Calculated properties

compound  symmetry  system  method  remark  result
GeIn2Te4  C2/m  -  LDA  -  DOS within ~0.4 eV of E_F 0.332 states/eV per atom
HfTaSi2C4  P3m1  -  HSE06  -  DOS within ~0.4 eV of E_F 0.229 states/eV per atom
CaAg2TeSe4  Imma  -  BEEF-vdW  -  DOS within ~0.4 eV of E_F 0.402 states/eV per atom
SrCa5Ag6  P2/m  neutral Sr-on-Ca antisite (site 2 of 3), 24-atom cell  HSE06  -  DOS within ~0.4 eV of E_F 0.592 states/eV per atom
Ba2SrPt7B2  C2/m  neutral B vacancy defect (Vac_B), 36-atom simulation cell  r²SCAN+rVV10  -  DOS within ~0.4 eV of E_F 0.293 states/eV per atom
Hf3NiSi3  C2/m  Ni-site Co (Co_Ni), 1 of 6 replaced  HSEsol  -  DOS within ~0.4 eV of E_F 0.327 states/eV per atom
BaCu2In  R-3m  neutral O interstitial, 32-atom cell  HISS  -  DOS within ~0.4 eV of E_F 0.390 states/eV per atom
Ga7AlN5P3  P3m1  N-site As (As_N) (site 5 of 5), 1 of 15 replaced  r2SCAN  -  DOS within ~0.4 eV of E_F 0.037 states/eV per atom
Nb6O  C2/m  neutral Nb vacancy (site 2 of 2), 28-atom cell  r2SCAN  -  DOS within ~0.4 eV of E_F 0.720 states/eV per atom
Sr2TiAlO6  Fm-3m  Y substituting for Sr, 1 in 8  r²SCAN+SOC  -  DOS within ~0.4 eV of E_F 0.379 states/eV per atom
ZrAg4  C2/m  -  r2SCAN  -  DOS within ~0.4 eV of E_F 0.424 states/eV per atom; VRH shear modulus G 28.79 GPa; Young's modulus (Voigt–Reuss–Hill average) 79.31 GPa; Poisson's ratio from the Hill-averaged bulk and shear moduli 0.378; longitudinal acoustic velocity (polycrystalline average) 3.909 km s⁻¹; polycrystalline shear wave velocity 1.734 km s⁻¹
NbCoGe  Pnma  -  vdW-DF2  -  DOS within ~0.4 eV of E_F 0.621 states/eV per atom
Hf2GeSb  R3m  Sb-site Bi (Bi_Sb), 1 of 13 replaced  LDA  -  DOS within ~0.4 eV of E_F 0.527 states/eV per atom
Fe4CoNi15  P4/mmm  -  LDA  -  DOS within ~0.4 eV of E_F 1.122 states/eV per atom; spin polarization P close to the Fermi level -60.73 %; largest local magnetic moment (spin contribution) 2.759 Bohr magnetons
Mn2IrCo2PtAl2  P-4m2  -  r2SCAN  -  DOS within ~0.4 eV of E_F 0.417 states/eV per atom; spin polarization P close to the Fermi level 34.14 %; largest local magnetic moment (spin contribution) 3.473 Bohr magnetons
Mg3YPd4  P4/mmm  neutral Pd vacancy defect (Vac_Pd), 32-atom simulation cell  mBEEF  -  DOS within ~0.4 eV of E_F 0.389 states/eV per atom
WTi5C4Si2  P3m1  -  HISS  -  DOS within ~0.4 eV of E_F 0.229 states/eV per atom
InGaSb2  P4/mmm  -  r2SCAN  -  DOS within ~0.4 eV of E_F 0.546 states/eV per atom; mixing enthalpy with respect to Fm-3m InSb and Fm-3m GaSb 32.65 meV per atom
HfZrC2  P3m1  Zr-site Sc (Sc_Zr) (site 2 of 3), 1 of 9 replaced  LDA  -  DOS within ~0.4 eV of E_F 0.170 states/eV per atom
LaAuGa2Al4  P4/mmm  Au-site Hg (Hg_Au), doped with 12.5% mercury  HSE06  doubtful  DOS within ~0.4 eV of E_F 0.249 states/eV per atom
AlB2-type chromium diboride  -  Cr-site Sb (Sb_Cr), 1 of 8 replaced  HSE06  -  DOS within ~0.4 eV of E_F 0.202 states/eV per atom; spin polarization P close to the Fermi level 27.70 %; total spin magnetic moment of the cell 17.59 Bohr magnetons; largest local magnetic moment (spin contribution) 2.796 Bohr magnetons
Co2AlSi2  P-3m1  Co-site Ni (Ni_Co), 1 of 18 replaced  HSE06  -  DOS within ~0.4 eV of E_F 0.216 states/eV per atom
Sr2AgGeSi2  Fmmm  Al substituting for Si, 1 in 8  HSE06  -  DOS within ~0.4 eV of E_F 0.191 states/eV per atom
cubic perovskite BaNbO3  -  Nb-site Mn (Mn_Nb), doped with 12.5% manganese  HSE06  doubtful: the cells may be in different spin or electronic states, so their differences needn't come from the stated change  DOS within ~0.4 eV of E_F 0.078 states/eV per atom; spin polarization P close to the Fermi level 50.82 %